We ran r2SCAN+U on CaCoF$_6$ (space group #148) (element: Li) and found that its average binding energy E$_b$ of Li in the voids of the host lattice is 5.88 eV/atom, its mean lithium intercalation potential is 5.88 V, its volumetric swelling on lithium uptake is 10.5 %, its incorporated Li content x (atoms/f.u.) is 1 and its energy above competing phases after full Li insertion is 40 meV atom⁻¹. We ran r2SCAN+U on Cr$_5$O$_{12}$ (space group #60) (element: Li) and found that its average binding energy E$_b$ of Li in the voids of the host lattice is 3.18 eV/atom, its mean lithium intercalation potential is 3.18 V, its volumetric swelling on lithium uptake is 1.7 %, its incorporated Li content x (atoms/f.u.) is 1 and its energy above competing phases after full Li insertion is 73 meV atom⁻¹. We ran r2SCAN+U on CoCrVO$_7$ (space group #2) (element: Li) and found that its average binding energy E$_b$ of Li in the voids of the host lattice is 4.24 eV/atom, its mean lithium intercalation potential is 4.24 V, its volumetric swelling on lithium uptake is 11.5 %, its incorporated Li content x (atoms/f.u.) is 1 and its energy above competing phases after full Li insertion is 20 meV atom⁻¹. We ran r2SCAN+U on ScCrVO$_7$ (space group #1) (element: Li) and found that its average binding energy E$_b$ of Li in the voids of the host lattice is 3.53 eV/atom, its mean lithium intercalation potential is 3.53 V, its volumetric swelling on lithium uptake is -3.6 %, its incorporated Li content x (atoms/f.u.) is 1 and its energy above competing phases after full Li insertion is 69 meV atom⁻¹. When NiCoF6 (space group R-3) (element: Li) is calculated with r2SCAN+U, the average binding energy E$_b$ of Li in the voids of the host lattice is 6.02 eV/atom, the mean lithium intercalation potential is 6.02 V, the volumetric swelling on lithium uptake is 13.8 %, the incorporated Li content x (atoms/f.u.) is 1 and the energy above competing phases after full Li insertion is 35 meV atom⁻¹. When V$_2$F$_9$ (space group #1) (element: Li) is calculated with DFT (r2SCAN), the average binding energy E$_b$ of Li in the voids of the host lattice is 4.87 eV/atom, the mean lithium intercalation potential is 4.87 V, the volumetric swelling on lithium uptake is 2.3 %, the incorporated Li content x (atoms/f.u.) is 1 and the energy above competing phases after full Li insertion is -5 meV atom⁻¹. We ran r2SCAN+U on CrTiO$_4$ (space group #31) (element: Li) and found that its average binding energy E$_b$ of Li in the voids of the host lattice is 3.91 eV/atom, its mean lithium intercalation potential is 3.91 V, its volumetric swelling on lithium uptake is 4.1 %, its incorporated Li content x (atoms/f.u.) is 0.5 and its energy above competing phases after full Li insertion is 50 meV atom⁻¹. We ran DFT (r2SCAN) on tetragonal LaVO4 (space group I41/amd) (element: Li) and found that its average binding energy E$_b$ of Li in the voids of the host lattice is 1.26 eV/atom, its mean lithium intercalation potential is 1.26 V, its volumetric swelling on lithium uptake is 3.7 %, its incorporated Li content x (atoms/f.u.) is 1 and its energy above competing phases after full Li insertion is 68 meV atom⁻¹. When cobalt tetrafluoride (CoF$_4$) (space group #109) (element: Li) is calculated with r2SCAN+U, the average binding energy E$_b$ of Li in the voids of the host lattice is 6.81 eV/atom, the mean lithium intercalation potential is 6.81 V, the volumetric swelling on lithium uptake is 11.2 %, the energy above competing phases after full Li insertion is 57 meV atom⁻¹ and the average Li intercalation voltage is 6.81 V. When CrAsO4 (space group I41md) (element: Li) is calculated with r2SCAN+U, the average binding energy E$_b$ of Li in the voids of the host lattice is 2.12 eV/atom, the mean lithium intercalation potential is 2.12 V, the volumetric swelling on lithium uptake is 49.4 %, the incorporated Li content x (atoms/f.u.) is 2 and the energy above competing phases after full Li insertion is 244 meV atom⁻¹. We ran DFT (r2SCAN) on CoMnF$_8$ (space group #2) (element: Li) and found that its average binding energy E$_b$ of Li in the voids of the host lattice is 5.96 eV/atom, its mean lithium intercalation potential is 5.96 V, its volumetric swelling on lithium uptake is 5.9 %, its incorporated Li content x (atoms/f.u.) is 1 and its energy above competing phases after full Li insertion is 60 meV atom⁻¹. We ran r2SCAN+rVV10 on vanadium(V) oxide (V$_2$O$_5$) (space group #12) (element: Li) and found that its average binding energy E$_b$ of Li in the voids of the host lattice is 3.80 eV/atom, its mean lithium intercalation potential is 3.80 V, its volumetric swelling on lithium uptake is -2.6 %, its incorporated Li content x (atoms/f.u.) is 0.5 and its energy above competing phases after full Li insertion is 16 meV atom⁻¹.